Simulation summary

1. (0001)-oriented β-Si3N4 with 6.0 NH2 and 6.0 NH surface species per nm², band of the symmetric N-H stretch of hydrogen-bonded NH2 bonded to Hf and Si (one mode per cell) at the reacting site after the step N-H* + Hf(OMe)4 → N-Hf(OMe)3* + MeOH, A_cell = 1.5 nm²: GGA-PBEsol (remark: not checked against measurements; the product may have lower forms; rough, from few k-points) IR intensity per cell summed over both in-plane directions 99 km/mol
2. amorphous SiO2 with 4.1 OH/nm², Mo(CO)6 adsorbed on a full inhibitor layer of trimethoxy(propyl)silane (bound by Si(nPr)(OMe)3 + H* → SiC5H13O2* + CH4O; 2.8 per nm²), less one molecule per cell,, lateral cell area 1.45 nm², under 10 Pa of gas: transition-state theory on optB88-vdW//r²SCAN+rVV10 (remark: not checked against measurements; one patch of a glass that a learned potential made; the slab has a lower form; with estimated vibrations) log10(θ) at adsorption-desorption equilibrium for the intact molecule, 250 °C, reactions ignored -4.4
3. the reaction iPr-dad* → CH3CH(CH3)NCHCHNC(CH3)CH3* + H* on Al/Ni-terminated NiAl(110), iPr-dad: 1,4-diisopropyl-1,4-diazabutadiene: r²SCAN+rVV10//rev-vdW-DF2 (remark: not checked against measurements) ΔrE for separately adsorbed species -0.02 eV
4. reaction CH3CH(CH3)NCH* + O* → CH3CH(CH3)NC* + OH* on the Ni(111) surface: RPBE//rev-vdW-DF2 activation energy relative to the separately adsorbed reactants 1.30 eV
5. an O vacancy with 2 Al in place of 2 Hf beside it near the interface of amorphous HfO2 on amorphous In2O3, 1.0 Å into the amorphous HfO2 from interface 1: HSE06 hybrid DFT (remark: one site in one model; this method missed its lab check) isotropic hyperfine coupling constant A_iso of the 17O nucleus with the most spin density, charge state +1 -55.4 MHz
6. rutile SnO2 (P42/mnm), Ga on Sn's site, charge -1, no free-carrier scattering, 1e20 defects/cm³, averaged over directions: r²SCAN + T-matrix and Boltzmann transport (remark: this method missed its lab check on dopants that give free carriers; the defect's scattering is probably a little low) κ_lat at room temperature with the defect modeled as a pure force-constant perturbation 42.2 W m-1 K-1
7. gaseous Fe(dmamp)3, dmamp: 1-dimethylamino-2-methyl-2-propoxo: PBE0-D3(BJ) shortest Fe-O distance, centre to ligand 1.828 angstrom, longest Fe–O distance from central atom to ligand 1.885 angstrom, shortest Fe-N distance, centre to ligand 2.210 angstrom, longest Fe–N distance from central atom to ligand 4.315 angstrom, q(Fe) of the central atom, IAO 1.70 e, net atomic charge of the central iron atom by Bader partitioning 1.80 e
8. bare W(110) surface, HfI4 adsorbed on a full inhibitor layer of ethanol (bound by EtOH → C2H5O* + ½ H2; 6.7 per nm²), slab cell with a surface area of 1.48 nm²: transition-state theory on optB88-vdW//r²SCAN+rVV10 (remark: not checked against measurements; with estimated vibrations) Arrhenius activation energy of molecular desorption at 250 °C 0.64 eV, 150 °C rate constant for desorption as the intact molecule, as log10(k/s⁻¹) 10.1, 250 °C rate constant for desorption as the intact molecule, as log10(k/s⁻¹) 11.6, 350 °C rate constant for desorption as the intact molecule, as log10(k/s⁻¹) 12.6
9. Ru (P6_3/mmc, hexagonal), tensile axis ∥ [10-10], all other σij = 0: r2SCAN meta-GGA spacing of the Ru-Ru neighbours stretched most by the load at 12.5% strain in tension 2.949 angstrom, spacing of the Ru-Ru neighbours stretched most by the load at 15% strain in tension 3.001 angstrom, spacing of the Ru-Ru neighbours stretched most by the load at 17.5% strain in tension 3.053 angstrom, spacing of the Ru-Ru neighbours stretched most by the load at 20% strain in tension 3.106 angstrom
10. Fe(CO)3 + F⁻ channel of DEA to gaseous FeF(CO)3: B2GP-PLYP-D3(BJ)//ωB97X-D3(BJ) (remark: not checked against measurements; a ground state's spin is unsure; spin-contaminated) thermodynamic energy threshold E_thr at 0 K 0.55 eV
11. Ti5Si3 (P6_3/mcm, hexagonal), sodium diffusing by the vacancy mechanism, substitutional on the Ti site, paired with a Ti vacancy, chemical potentials limited by the elemental phases or spontaneous vacancy formation, competing compounds neglected: PBEsol on r²SCAN geometries (remark: the same calculation in r2SCAN missed its lab check; diffusion in real samples may be far faster) diffusion activation energy at the equilibrium vacancy concentration under Ti-rich conditions 5.58 eV, diffusion activation energy at the equilibrium vacancy concentration under Si-rich conditions 4.23 eV
12. reaction GeH(OH)2-GeH3 + H2O (Ge-Ge cleavage, aqueous, Ge cluster model), microsolvated by 3 additional waters, in pure water, direct adduct-free channel: PBE0-D3(BJ)/SMD//B3LYP-D4 (remark: this method missed its lab check; the change with temperature is unreliable; ωB97M-V's barriers for Ge and SiGe are far above those from measured etch rates) log10 k (Eyring, per bond, k in s⁻¹, 80 °C, pure water) -9.2, log10 k (Eyring, per bond, k in s⁻¹, 160 °C, pure water) -6.8